We ran r²SCAN on an O atom (neighbours Ga at 1.98 Å (which has 5 O), In at 2.08 Å (4 O), In at 2.16 Å (6 O), In at 2.32 Å (7 O); 4.0 Å from the defect) at an O vacancy (charge +2; the missing O was bonded to 1 In, 2 Ga and 1 Zn; nearest metals Ga at 2.2 Å, Ga at 2.2 Å, In at 2.3 Å, Zn at 2.7 Å and In at 3.3 Å) in am-InGaZnO4 (remark: such values missed their lab check; a learned potential made the glass; the sign means little, as η is near 1) and found that its quadrupole coupling C_Q of ¹⁷O is 1.76 MHz and its field-gradient asymmetry η is 0.98.